First-principles data

FeCl3 (space group P312) by r2SCAN+U+rVV10 -> electron effective mass 12.00 mₑ
tetragonal SrPtBr4 (space group I-4m2) by r2SCAN+rVV10 -> electron DOS effective mass 1.5 mₑ, conduction band effective density of states N_c at 300 K 4.6e+19 per cm³, energy of the next conduction band above the lowest one 3.33 eV, hole effective mass 2.6 mₑ, m*_DOS,h 8.2 mₑ, effective density of states for holes at T = 300 K 5.9e+20 per cm³